DFT results

ordered Hf0.5Zr0.5O2 (Pc, no. 7), Ta atom occupying a Hf lattice site next to an O monovacancy, polar orthorhombic phase, Hf and Zr in alternate (001) planes, charge 0, spin 1/2, on the O site with 2 Hf and 2 Zr at a mean 2.19 Å, about C1 symmetry, nucleus: Ta with 6 O at 2.03 to 2.18 Å, part of the defect and with the most spin by PBEsol on HSE06 geometries (remark: transition-metal guests' couplings missed their lab check; the orbital term is left out, and may be large; the isotropic part lacks core polarization) -> A_dip(¹⁸¹Ta) (A∥ = A_iso + 2A_dip) -47.3 MHz
baddeleyite-type HfO2, N atom occupying an O lattice site next to a Ta atom occupying a Hf lattice site, charge -1, spin 1/2, on the O site with 4 Hf at a mean 2.20 Å, about C1 symmetry, nucleus: Ta with 6 O at 2.05 to 2.24 Å and 1 N at 2.12 Å, part of the defect and with the most spin by PBEsol on HSE06 geometries (remark: transition-metal guests' couplings missed their lab check; the orbital term is left out, and may be large; the isotropic part lacks core polarization) -> A_dip(¹⁸¹Ta) (A∥ = A_iso + 2A_dip) -51.3 MHz